[r2SCAN-D4//PBE0-D3(BJ)] gas-phase reaction ScCp2(nPr) → ScCp2 + nPr (remark: not checked against measurements): BDE at 298 K = 238.2 kJ mol⁻¹
[r2SCAN-D4//PBE0-D3(BJ)] gas-phase reaction RhCp(chd) → RhCp + chd, chd: 1,3-cyclohexadiene (remark: not checked against measurements): BDE at 298 K = 349.3 kJ mol⁻¹
[ωB97M(2)//PBE0-D3(BJ)] gas-phase reaction AlCl2(OAc) → AlCl2 + OAc (remark: not checked against measurements): BDE at 298 K = 576.5 kJ mol⁻¹
[CCSD(T)//PBE0-D3(BJ)] the gas-phase reaction SiCl3 → SiCl2 + Cl: BDE at 298 K = 267.5 kJ mol⁻¹
[r2SCAN-D4//PBE0-D3(BJ)] gas-phase reaction Al(OH) → Al + OH (remark: not checked against measurements): BDE at 298 K = 532.1 kJ mol⁻¹
[PBE0-D3(BJ)] gas-phase reaction Bi(vinyl)Cl2 → BiCl2 + vinyl (remark: not checked against measurements): BDE at 298 K = 230.4 kJ mol⁻¹, reaction entropy change at 298 K, 1 bar = 167 J/(mol K)
[ωB97M(2)//PBE0-D3(BJ)] gas-phase reaction VO(NMe2)3 → VO(NMe2)2 + NMe2 (remark: not checked against measurements): BDE at 298 K = 308.1 kJ mol⁻¹
[CCSD(T)//PBE0-D3(BJ)] gas-phase reaction HfCl3(NEtMe) → HfCl3 + NEtMe (remark: not checked against measurements): BDE at 298 K = 412.0 kJ mol⁻¹
[ωB97M(2)//PBE0-D3(BJ)] gas-phase reaction ZnCl(NEt2) → ZnCl + NEt2 (remark: not checked against measurements): BDE at 298 K = 299.2 kJ mol⁻¹
[ωB97M-V//PBE0-D3(BJ)] gas-phase reaction Zn(acac)2(NH2Me) → Zn(acac)2 + MeNH2, acac: acetylacetonato (remark: not checked against measurements): BDE at 298 K = 47.1 kJ mol⁻¹, Gibbs free energy of reaction at 298 K and 1 bar = 6 kJ mol⁻¹, Gibbs free energy of reaction at 500 K and 1 bar = -24 kJ mol⁻¹, Gibbs free energy of reaction at 700 K and 1 bar = -53 kJ mol⁻¹
[ωB97M(2)//PBE0-D3(BJ)] gas-phase reaction Si(GeH3)Cl3 → SiCl3 + GeH3: BDE at 298 K = 313.4 kJ mol⁻¹
[ωB97M(2)//PBE0-D3(BJ)] gas-phase reaction SiF4(OH2) → SiF4 + H2O (remark: not checked against measurements; a ligand is only loosely held): BDE at 298 K = 11.1 kJ mol⁻¹